DFT results

Stillinger-Weber (force field) run on HgZnSeTe (Pmm2) finished: GH = 20.52 GPa, VRH Young's modulus = 54.87 GPa, Poisson's ratio (Hill) = 0.337, longitudinal sound velocity vl (polycrystalline) = 3.451 km/s, vt (polycrystal) = 1.712 km/s, elastic Debye temperature θD = 188.3 K
GFN1-xTB (tight binding) run on α-W finished: GH = 133.5 GPa, VRH Young's modulus = 346.2 GPa, elastic constant C11 = 420.5 GPa, elastic constant C12 = 215.4 GPa, elastic constant C44 = 159.2 GPa [observed: shear modulus 150 GPa, Young's modulus 415 GPa (polycrystal, annealed, 99.5 wt% W), C11 501 GPa (bcc), C12 205 GPa (cubic, single crystal, 298 K, adiabatic), C44 151.4 GPa (cubic, single crystal, 293 K)]
SevenNet-l3i5 (machine-learned potential) run on Al₃RhNi (P3m1) finished: GH = 51.91 GPa, VRH Young's modulus = 139.7 GPa, elastic constant C11 = 214.4 GPa, elastic constant C12 = 117.6 GPa, elastic constant C13 = 109.7 GPa, elastic constant C33 = 260.7 GPa
MACE-MPA-0 (machine-learned potential) run on Al₄Cu₂CoIr (Cmm2) finished: GH = 90.19 GPa, VRH Young's modulus = 230.4 GPa
DFT (PBE) run on SnRbCsI₆ (F4̄3m) finished: GH = 3.76 GPa, VRH Young's modulus = 9.78 GPa, elastic constant C11 = 11.43 GPa, elastic constant C12 = 6.54 GPa, elastic constant C44 = 5.02 GPa, Poisson's ratio (Hill) = 0.300
DFT (r2SCAN) run on Sn₃Si₅ (P4̄3m) finished: GH = 46.97 GPa, VRH Young's modulus = 115.4 GPa, elastic constant C11 = 117.0 GPa, elastic constant C12 = 47.56 GPa, elastic constant C44 = 57.53 GPa
PET-MAD-S 1.6 (machine-learned potential) run on fluorite-type CoSi₂ finished: GH = 62.19 GPa, VRH Young's modulus = 165.7 GPa, elastic constant C11 = 219.8 GPa, elastic constant C12 = 137.4 GPa, elastic constant C44 = 81.97 GPa, Poisson's ratio (Hill) = 0.332 [observed: Young's modulus 160 GPa, C11 225 GPa (single crystal, 298 K, ultrasonic), C12 138 GPa (single crystal, 298 K, ultrasonic), C44 84 GPa (single crystal, 298 K, ultrasonic)]
DFT (r2SCAN) run on NaCl-type SnSe finished: GH = 31.78 GPa, VRH Young's modulus = 79.45 GPa, elastic constant C11 = 135.7 GPa, elastic constant C12 = 11.65 GPa, elastic constant C44 = 19.60 GPa, Poisson's ratio (Hill) = 0.250 [observed: SnSe (α, Pnma): shear modulus 16 GPa, Young's modulus 39 GPa, Poisson's ratio 0.22]
DFT (PBEsol) run on Cd₂SeTe (P4̄m2) finished: GH = 14.52 GPa, VRH Young's modulus = 39.46 GPa, elastic constant C11 = 71.21 GPa, elastic constant C12 = 28.62 GPa, elastic constant C13 = 40.49 GPa
SevenNet-l3i5 (machine-learned potential) run on InScSi₂O₇ (C2) finished: GH = 63.92 GPa, VRH Young's modulus = 168.3 GPa
PET-OMat-S (machine-learned potential) run on Fe₂PI (P6̄m2) finished: GH = 23.04 GPa, VRH Young's modulus = 60.54 GPa, elastic constant C11 = 93.43 GPa, elastic constant C12 = 31.48 GPa, elastic constant C13 = 29.05 GPa, elastic constant C33 = 124.4 GPa
MACE-MPA-0 (machine-learned potential) run on Sc₄ZnMgO₈ (F4̄3m) finished: GH = 70.24 GPa, VRH Young's modulus = 182.1 GPa, elastic constant C11 = 217.8 GPa, elastic constant C12 = 114.4 GPa, elastic constant C44 = 86.23 GPa, Poisson's ratio (Hill) = 0.296
MACE-MPA-0 (machine-learned potential) run on Ni₅Pt₃MnFe₃ (Pmmm) finished: GH = 92.20 GPa, VRH Young's modulus = 240.5 GPa, Poisson's ratio (Hill) = 0.304, longitudinal sound velocity vl (polycrystalline) = 5.239 km/s, vt (polycrystal) = 2.780 km/s, elastic Debye temperature θD = 395.7 K
GFN1-xTB (tight binding) run on In3P2As (C222) finished: GH = 21.04 GPa, VRH Young's modulus = 56.74 GPa, Γ-point frequency of the computational cell's topmost phonon branch = 337.2 1/cm, ΔE relative to the I4̄m2 configuration = -3.856 meV/atom
DFT (PBE) run on PbSn4Se5 (I4/mmm) finished: GH = 29.51 GPa, VRH Young's modulus = 73.58 GPa, elastic constant C11 = 85.94 GPa, elastic constant C12 = 47.74 GPa, elastic constant C13 = 11.49 GPa, elastic constant C33 = 122.3 GPa
PBE+D3(BJ) run on RbSrBr2I (P4/mmm) finished: GH = 8.00 GPa, VRH Young's modulus = 20.82 GPa, elastic constant C11 = 45.13 GPa, elastic constant C12 = 5.36 GPa, elastic constant C13 = 4.37 GPa